Calculated properties

compound	symmetry	case	theory	remark	result
the gas-phase abstraction Sb(N(CH3)2)3 + CH3 → Sb(CH3NCH2)(N(CH3)2)2 + CH4	-	-	ωB97M-V//ωB97X-D3(BJ)	-	reaction enthalpy at 298 K -64.2 kJ/mol; Gibbs energy of reaction at 100 °C and 1 bar -66.3 kJ/mol; Gibbs energy of reaction at 200 °C and 1 bar -66.8 kJ/mol; Gibbs energy of reaction at 300 °C and 1 bar -67.3 kJ/mol; Gibbs energy of reaction at 400 °C and 1 bar -67.7 kJ/mol
dimerized Si(100) (2×1) with a monolayer of H, one on each dimer atom	-	C atom (in C5H5Mn; bonded to H, 2 C and Mn; one of 5 alike) of the adsorbed product of the step Si-H* + MnCp2 → Si-Mn(C5H5)* + CpH, coverage = 0.85/nm2	PBEsol ΔSCF on r2SCAN+rVV10 geometries	not checked against measurements; the product may have lower forms	core-level C 1s binding-energy shift (relative to C bonded to 4 H in gaseous CH4) -1.10 eV
SiH2I2* dissociation to SiH2I* + I* on the Co/Si termination of CoSi(100), EtCp-precovered at 1.9 nm⁻²	-	surface cell area 1.56 nm²	harmonic transition-state theory on rev-vdW-DF2	this method missed its lab check on clean surfaces' barriers; the barrier may be too low, as DFT didn't follow the whole path	log10 of the backward rate constant in s⁻¹ (300 °C, per site at unit coverages) -0.9; log10 of the reaction probability per collision from the gas (300 °C, if the layer doesn't block it) 0.0
a single Sn adatom on bare β-Si3N4(0001)	-	-	PBEsol	the same calculation in r2SCAN+rVV10 missed its lab check on metal adatoms; the surface is metastable, as it has a lower form	adsorption energy from the free atom (negative if bound) -4.131 eV
F at the coincidence interface of Cu(111) with Ti-terminated TiN(111)	-	one solute atom per 0.66 nm², matched at 4:3 surface cells, rotated by 30°, TiN strained by -2.4% and -2.4%	RPBE	not checked against measurements; an idealized interface, with no sites tried inside the TiN	segregation energy from a substitutional site in bulk Cu (negative if bound) (most stable site) -1.45 eV
reaction MoCp2Cl2* → MoCp2Cl* + Cl* on Mo(110) precovered with 1.7 (Cp) per nm²	-	surface cell area 1.75 nm²	harmonic transition-state theory on r2SCAN+rVV10//rev-vdW-DF2	the same calculation in rev-vdW-DF2 missed its lab check on clean surfaces' barriers; the path may rise further; any barrier to entering the layer is left out; only an estimate, as no saddle converged; may be too fast, as any rise to the separated fragments isn't counted; further bonds break past the saddle	log10 of the reaction probability per collision from the gas (300 °C, if the layer doesn't block it) 0.0
α-cristobalite SiO2(101) with 4.9 Si-CH3 per nm²	-	surface C atom (bonded to 3 H, and to O of the adsorbate; 3.1 Å above the adsorbate-free surface's top heavy atom) beside reacted RuO4 (turned into CH3O4Ru (with CH3 from the slab, on Si)), coverage 0.61 per nm²	r2SCAN+rVV10	other products may be lower	shortest bond length C-H 1.09 Å; longest bond length C-H 1.10 Å; bond length C-O (to the adsorbate) 1.42 Å
Ga3AlP4	P-43m	Rh on Ga's site, an ordered alloy	r²SCAN	the spin is unsure	unpaired electrons (charge +2) 0.0; unpaired electrons (charge -2) 2; local moment on the Rh atom (charge -2, in its PAW sphere) 0.92 μB
interstitial O near the interface of Al2O3 on Ge(001)	-	0.5 Å into the Ge from interface 2, the lower (001) face of Ge against Al2O3, bonded to 3 Ge at charge 0, bonded to 1 Al + 2 Ge at charge -2, Fermi level at the VBM of Ge, against O2 molecules	HSE06	one site in one model; includes a wider rearrangement of the stack; the defect moves or rebonds away from this site; not converged with the cell's size; its depth differs with its charge; not checked against measurements	formation energy (charge -2) -0.14 eV
Ti(CH3)Cl3* dissociation to TiCl3* and CH3* on the Al-terminated Al3Ti(110) surface at a precoverage of 10.7 C nm⁻²	-	surface cell area 1.4 nm²	RPBE//rev-vdW-DF2	the surface itself rearranges; the layer rearranges into a lower form than its reference; an adsorbed state may be short-lived; it may split as it lands; the layer has a lower arrangement that the search missed; counts from the reactant's rearranged layer; the top may be too high, as its layer is in a higher form than the reactant's; may include a further rebuilding of the surface	activation barrier from the adsorbed reactant 0.64 eV
fcc Ir asymmetric Σ75 grain boundary (3 -4 0)/(2 -11 10) (52.2°) with interstitial O	-	132 sites prescreened with a machine-learned potential, this one at rank 94 from the most stable, 0.9 solute atoms per square nanometre	r2SCAN + Landauer transport	this method missed its lab check on pure metals' clean boundaries; the solute changed the boundary's structure	specific resistance added to the clean boundary's 0.055 fΩ m²; specific resistance 0.642 fΩ m²; mean electron reflection probability (incident from the (3 -4 0) grain) 56.9 %; mean electron reflection probability (incident from the (2 -11 10) grain) 56.2 %; Landauer conductance per area 0.8801 ×10¹⁵ S/m²
Si0.5Ge0.5(100)-(2×1), with one Cl on each dimer atom	-	etch step Cl(g) → Cl (on its neighbour Si), with the surface's Ge-Si parted (the first reaction of Cl• near the Ge-Si dimer bond of (*Si)2(*SiCl)GeCl), near the site: one Si atom starts bonded to Cl at 2.04, Ge at 2.38, Ge at 2.39, Ge at 2.46 Å, 1.22 nm² cell	HSE06-D3(BJ)//r2SCAN+rVV10	not checked against measurements; a structure isn't fully relaxed; its electronic state is in doubt; one random arrangement of the alloy; without the halogen atom's spin-orbit coupling	reaction energy (from the separated reactants to the product) -1.52 eV
InGaZnO4	P2/m	Sn on Ga's site next to Zn on Ga's site, Ga and Zn ordered in rows, charge +1, spin 1/2, about C1 symmetry, nucleus: O with 1 Zn at 1.97 Å and 3 In at 2.17 to 2.19 Å, 2.87 Å from the atom with the most spin	PBEsol on HSE06 geometries	-	isotropic ¹⁷O hyperfine coupling a -5.05 MHz; axial ¹⁷O hyperfine coupling b (A∥ = a + 2b) -11.1 MHz; quadrupole coupling eQVzz/h of ¹⁷O -1.26 MHz; net spin on the atom (in its Voronoi cell) 0.068 electrons
6-layer WS2 slab with layer registry AbA BcB CaC AbA CaC AbA, anions in capitals	-	stacking written from the bottom layer up, anion sites capitalized	LDA	not checked against measurements	calculated band gap 0.89 eV
non-crystalline In–Ga–Zn oxide with [In]:[Ga]:[Zn] = 1:1:4	-	O atom (bonded to 1 In and 3 Zn; 3.11 Å from the defect) at interstitial H (charge -1; as H on metal; nearest metals Zn at 1.6 Å, Ga at 2.2 Å, Ga at 2.6 Å, Ga at 3.0 Å and Zn at 3.1 Å)	HSE06 on r2SCAN geometries	such values missed their lab check; a learned potential made the glass; usually not the lowest form at this charge; includes a lasting rearrangement of the glass	quadrupole coupling C_Q of ¹⁷O -3.84 MHz
wurtzite-type AlN containing 4.17 at.% substitutional phosphorus on an anion basis	-	stress-free Al48P2N46 supercell, lowest-barrier unconstrained polarization reversal pathway found in 48 f.u.	LDA	not checked against measurements	switching barrier 94.6 meV per formula unit
α-SnO	P4/nmm	F on O's site next to Na on Sn's site, charge 0, atom: F with 1 Na at 2.22 Å, 3 Sn at 2.33 to 2.39 Å and 4 O at 2.62 to 2.77 Å, part of the defect	r²SCAN	-	Bader charge of F (ground state) -0.84 e
reaction AlH2(dmap)* → AlH(dmap)* + H* on Ni(111)	-	dmap: 1-dimethylamino-2-propoxide	rev-vdW-DF2	this method missed its lab check; no saddle, as the path falls straight to the products; further bonds break past the saddle; the top lies below the separated reactants or products	energy of the proposed path's top above the adsorbed reactant -0.07 eV; energy of the proposed path's top relative to the gas-phase reactant -2.46 eV
zinc-blende GaP	F-43m	Cd substituting for Ga paired with a H interstitial defect, charge -1, spin 1/2, about C3v symmetry, nucleus: Cd with 4 P at 2.50 to 2.68 Å, part of the defect, 4.18 Å from the atom with the most spin	HSE06	this charge is never the stable one; the isotropic part lacks core polarization	principal ¹¹¹Cd hyperfine value (smallest in size) -1171 MHz; principal ¹¹¹Cd hyperfine value (middle in size) -1171 MHz; principal ¹¹¹Cd hyperfine value (largest in size) -1341 MHz
MoP	P-6m2	Ga migration by the vacancy mechanism, on P's site, paired with a vacancy of P	r²SCAN	-	Bader charge of Ga (at the transition state) -0.15 e; magnetic moment of Ga (at the transition state) 0 μB; relaxation volume (at the transition state) -0.2 Å³; shortest Ga-Mo distance (at the transition state) 2.53 Å; shortest Ga-P distance (at the transition state) 3.09 Å
reaction TaBr* → Ta* + Br* on Al-terminated Al3Ta(110) precovered with 2.9 I per nm²	-	surface cell area 1.4 nm²	harmonic transition-state theory on optB88-vdW//rev-vdW-DF2	the same calculation in rev-vdW-DF2 missed its lab check on clean surfaces' barriers; an adsorbed state may be short-lived	log10 of the forward rate constant in s⁻¹ (200 °C) 8.8; log10 of the forward rate constant in s⁻¹ (300 °C) 9.5; log10 of the forward rate constant in s⁻¹ (400 °C) 10.0; log10 of the backward rate constant in s⁻¹ (300 °C, per site at unit coverages) 10.3
uncoated MgO(100) substrate	-	ordered monolayer of C6H6O (R-OH → RO* + H*, R = phenyl, H* on a surface anion), 2-molecule cell, 4.55 molecules/nm²	optB88-vdW on rev-vdW-DF2 geometries	this kind of calculation missed its lab check; such changes were mostly too negative; protons moved, so the layer isn't quite the equation's product	change in work function on coating (the step in the vacuum level, with no band bending) 0.84 eV
TiN(111), with a full layer of NH in the places of the next N	-	band of the N-H stretch of weakly hydrogen-bonded NH bonded to three Ti (4 modes per cell) at the reacting site after the step N-H* + MoO2Cl2 → N-MoO2Cl* + HCl, 0.9 nm² cell	PBEsol	an idealized termination; the product may have lower forms	mean length of the stretching bonds 1.028 Å
gaseous GaCl3(PH3)	-	name: trichloro(phosphine)gallium	binary-encounter-Bethe (BEB) theory on G0W0 levels//ωB97X-D3(BJ)	not checked against measurements	electron energy at the peak of the ionization cross section 68 eV
HfO2	Pca21	Sc on Hf's site next to Si on Hf's site, in its lowest form at each charge	HSE06	the pair may not be bound; not checked against measurements	change in formation energy at a hydrostatic volume change of -1.5% (charge -3, Fermi level at the valence band top) 212 meV; change in formation energy at a hydrostatic volume change of +1.5% (charge -3, Fermi level at the valence band top) -206 meV; change in formation energy at -2% biaxial strain in the (001) plane (charge -3, Fermi level at the valence band top) 349 meV; change in formation energy at +2% biaxial strain in the (001) plane (charge -3, Fermi level at the valence band top) -528 meV; change in formation energy at -1% strain under uniaxial stress along [100] (charge -3, Fermi level at the valence band top) 6 meV; change in formation energy at +1% strain under uniaxial stress along [100] (charge -3, Fermi level at the valence band top) -26 meV
ZrHfO4	Pc	Fe substituting for Hf, overall spin moment 5 μB when the defect charge is +1, 6 μB when it is 0	DD-r2SCAN	the same atoms are lower as another defect; the spin is unsure; such values missed their lab check	vertical emission energy if radiative (electron capture at charge +1) 4.20 eV
gaseous CBr2	-	name: dibromomethylene	G0W0@ωB97X-D3(BJ)//ωB97X-D3(BJ)	-	binding energy of occupied level 1 (counted from the highest, with levels of like energy grouped) 9.6 eV; binding energy of occupied level 2 (counted from the highest, with levels of like energy grouped) 10.9 eV; binding energy of occupied level 3 (counted from the highest, with levels of like energy grouped) 11.4 eV; binding energy of occupied level 4 (counted from the highest, with levels of like energy grouped) 13.1 eV; binding energy of occupied level 5 (counted from the highest, with levels of like energy grouped) 13.3 eV; binding energy of occupied level 6 (counted from the highest, with levels of like energy grouped) 14.6 eV
SnS2-supported HfSSe layer (Se-Hf-S bottom to top) in AbC CbA registry	-	stacking listed bottom to top, anions in uppercase, layers strained to a common in-plane lattice constant	HSE06-D3(BJ) on r2SCAN+rVV10 geometries	not checked against measurements; sensitive to the layer spacing, which this method didn't relax	energy relative to AbC AcB stacking 104.89 meV per unit cell
amorphous indium gallium oxide with an atomic In:Ga ratio of 1:1	-	O atom (bonded to 4 In; 2.37 Å from the defect) at an O vacancy holding one H (charge +1; as H on metal; the missing O was bonded to 3 In and 1 Ga; nearest metals In at 2.5 Å, In at 2.5 Å, In at 2.7 Å, Ga at 2.7 Å and In at 3.0 Å)	r²SCAN	not checked against measurements; a learned potential made the glass; includes a lasting rearrangement of the glass; without the cell's charged background, about 0.2 eV higher per unit of positive charge; with the core hole its sign may differ	initial-state O 1s binding-energy shift (relative to its element's mean in the defect-free film) -0.14 eV; initial-state O 1s binding-energy shift (relative to the same atom without the defect) -0.31 eV
uncoated NiAl(110) substrate	-	ordered monolayer of the phosphonic acid C11H25O4P (R-PO(OH)2 → RPO3H* + ½ H2, R = 11-hydroxyundecyl), 2-molecule cell, 3.46 molecules/nm²	BEEF-vdW on rev-vdW-DF2 geometries	this kind of calculation missed its lab check; such changes were mostly too negative	change in work function on coating -1.15 eV
cubic BAs	F-43m	Er substituting for B	r²SCAN	-	unpaired electrons outside 4f shells (charge +2) 0.0; unpaired electrons outside 4f shells (charge +1) 1; unpaired electrons outside 4f shells (charge 0) 0.0
Ga at an W site in a-WSi2	-	sample mean, one value per site	PBEsol on r2SCAN geometries	not checked against measurements; a learned potential made the glass	substitution energy (against bulk Ga and bulk W) 1.46 eV